DFT results

| Compound | Case | Functional | Remark | Result |
|---|---|---|---|---|
| splitting of surface-bound SiH3Cl into adsorbed SiH2Cl and one hydrogen adatom on the silicon-terminated (112) face of tetragonal MoSi2 precovered with 8.1 chlorine atoms per square nanometer | surface cell area 1.24 nm² | r2SCAN+rVV10//rev-vdW-DF2 | the same calculation in rev-vdW-DF2 missed its lab check on clean surfaces' barriers; the surface itself rearranges; the layer has a lower arrangement that the search missed; the layer rearranges into a higher form than its reference, and a lower one may exist; may include a further rebuilding of the surface | activation energy from the adsorbed reactant 1.80 eV |
| isomerization of the cyclic adsorbate cyclo[CCCHCH2CHCCHCH]* to ring-opened CCHCH2CHCCHCHC* on Pt(111) | - | RPBE//rev-vdW-DF2 | - | activation energy from the adsorbed reactant 0.97 eV |
| chlorine transfer to the surface (WOCl4* → WOCl3* + Cl*) on tetragonal WSi2(112) with Si termination and an initial Si adatom density of 14.5 nm⁻² | surface cell area 1.24 nm² | rev-vdW-DF2 | this method missed its lab check on clean surfaces' barriers; the surface itself rearranges; the layer rearranges into a lower form than its reference; the search may have missed a lower arrangement of the layer; the barrier may be too low, as DFT didn't follow the whole path | activation energy from the adsorbed reactant 0.05 eV; Ea,rev (from separately adsorbed products) 1.22 eV |
| the reaction HCOOH* → COOH* + H* on Mo(110) precovered with 1.7 C6H6 per nm² | 1.75 nm² cell | RPBE//rev-vdW-DF2 | the barrier may be too high, as the path starts above the reactants' lowest state | activation energy from the adsorbed reactant 0.19 eV; Ea,rev (from separately adsorbed products) 0.69 eV |
| the reaction AlH2(Me-amd)* → AlH(Me-amd)* + H* on Al-terminated Ni2Al3(10-11) | Me-amd: N,N'-dimethylacetamidinate | r2SCAN+rVV10//rev-vdW-DF2 | the same calculation in rev-vdW-DF2 missed its lab check | activation energy from the adsorbed reactant 0.85 eV; energy of the activated complex relative to the reactant in the gas phase -2.30 eV |
| step N2O* → NO* + N* on TMM-precovered Ru(0001) (2.9 TMM/nm²) | 1.02 nm² cell, tmm: trimethylenemethane | RPBE//rev-vdW-DF2 | the reactant is unbound in this method, so this means little | activation energy from the adsorbed reactant 0.19 eV |
| reaction Cu(dmap)* → Cu* + dmap* on Al/Cu-terminated η2-CuAl(001) (axes b < c < a) | dmap: 1-dimethylamino-2-propoxide | rev-vdW-DF2 | this method missed its lab check; the surface itself rearranges; DFT didn't follow the whole path | activation energy from the adsorbed reactant 0.54 eV |
| Ti(CH3)Cl3* dissociation to Ti(CH2)Cl3* + H* over I-precovered (5.9 nm⁻²), Si-terminated C54-TiSi2(111) | surface cell area 1.36 nm² | rev-vdW-DF2 | this method missed its lab check on clean surfaces' barriers; an adsorbed state may be short-lived; the layer has a lower arrangement that the search missed; the surface itself rearranges | activation energy from the adsorbed reactant 1.78 eV |
| CH3CH2CH2CH2* → CH3CH2CH2CH* + H* on Co/Si-terminated CoSi2(110) | - | RPBE//rev-vdW-DF2 | the barrier may be too low, as DFT didn't follow the whole path | activation energy from the adsorbed reactant 0.65 eV |
| Cl loss from MoOCl* to give MoO* and Cl* on the Si-terminated (110) facet of Mo3Si already carrying 14.8 Si adatoms per nm² | surface cell area 1.35 nm² | rev-vdW-DF2 | this method missed its lab check on clean surfaces' barriers; an adsorbed state may be short-lived; the layer has a lower arrangement that the search missed; the surface itself rearranges | activation energy from the adsorbed reactant 0.45 eV |
| cyclo[C(CH2)CHCHCHCH]* → cyclo[C(CH2)CCHCHCH]* + H* step on D0₂₃-ZrAl3(110) (Al termination) | - | RPBE//rev-vdW-DF2 | - | activation energy from the adsorbed reactant 1.43 eV; energy of the activated complex relative to the reactant in the gas phase 0.44 eV |
| acetylacetonate-loss step Al(C5H7O2)(CH3)* → Al(CH3)* + C5H7O2* on RuAl(110) (mixed Al/Ru termination) | acac: acetylacetonate | r2SCAN+rVV10//rev-vdW-DF2 | the same calculation in rev-vdW-DF2 missed its lab check; DFT didn't follow the whole path; the slab's lower magnetic state isn't used | activation energy from the adsorbed reactant 0.82 eV |
| the reaction Rh(CH2CHCH2)(CO)2* → Rh(CH2CHCH)(CO)2* + H* on Si-terminated MnP-type RhSi(011) (axes b < a < c) precovered with 3.8 CH2CHCH2 per nm² | 1.58 nm² cell | RPBE//rev-vdW-DF2 | the layer has a lower arrangement that the search missed; the barrier may be far too high, as the path may not begin at the reactant's lowest pose; the barrier may be too low, as DFT didn't follow the whole path; the reactant is unbound in this method, so this means little | activation energy from the adsorbed reactant 0.97 eV |
| CH2C* dissociation to CHC* + H* at the (100) surface of rhodium | - | rev-vdW-DF2 | this method missed its lab check | activation energy from the adsorbed reactant 0.50 eV |
| bond scission in Ta(CH3O)4(NH2)* to give Ta(CH3O)4* and NH2* on the N-terminated ε-TaN(10-11) slab | - | r2SCAN+rVV10//rev-vdW-DF2 | the same calculation in rev-vdW-DF2 missed its lab check; a bond is so stretched that an adsorbate may be little more than its pieces | activation energy from the adsorbed reactant 0.70 eV |
| reaction ScCp2Cl* → ScCp2* + Cl* on Al/Sc-terminated Al3Sc(111) precovered with 10.3 H per nm² | surface cell area 2.03 nm² | rev-vdW-DF2 | this method missed its lab check on clean surfaces' barriers | activation energy from the adsorbed reactant 0.57 eV; coverage-induced shift of the transition-state energy from its clean-surface value, both relative to the gas phase 0.58 eV |